Computed values

We ran r²SCAN on polar o-HfO2 with 6.25% of the cations replaced by Sr, placed by filling adjacent cation planes normal to its b axis in turn, and 3.12% of the O sites vacant for compensation (stress-free, Hf30Sr2O62 cell) (remark: not checked against measurements) and found that its bulk modulus K (VRH) is 185 GPa and its Hill average of the shear modulus, μH is 98 GPa.